Computed values

Compound	Symmetry	Method	Atomic volume [Å^3/atom]
InB2N2P	P3m1	r²SCAN+D3(BJ)	10
W2ReO9	P-3m1	DFT-PBEsol	14